{"formula": "YLaPdCu", "sg": "F-43m", "case": "lattice fixed to that of YScPdCu", "xc": "PBEsol", "density of states within about 0.2 eV of the Fermi level [states/eV per atom]": 0.793, "mean Fermi velocity [10⁵ m/s]": 4.082, "Drude plasma energy (mean over directions) [eV]": 5.287, "resistivity times mean free path, ρλ (mean over directions) [10⁻¹⁶ Ω m²]": 9.179}
{"formula": "Ti3WAl2", "sg": "P-3m1", "xc": "LDA", "density of states within about 0.2 eV of the Fermi level [states/eV per atom]": 0.421}
{"formula": "Zn2Cu3Ge", "sg": "R-3m", "xc": "PBEsol", "density of states within about 0.2 eV of the Fermi level [states/eV per atom]": 0.271, "Drude plasma energy (mean over directions) [eV]": 6.369, "Drude plasma energy (in the basal plane) [eV]": 6.296, "Drude plasma energy (along c) [eV]": 6.511, "resistivity times mean free path, ρλ (mean over directions) [10⁻¹⁶ Ω m²]": 11.38, "resistivity times mean free path, ρλ (in the basal plane) [10⁻¹⁶ Ω m²]": 11.75}
{"formula": "SrNiSi", "sg": "P4/nmm", "xc": "WC", "density of states within about 0.2 eV of the Fermi level [states/eV per atom]": 0.615}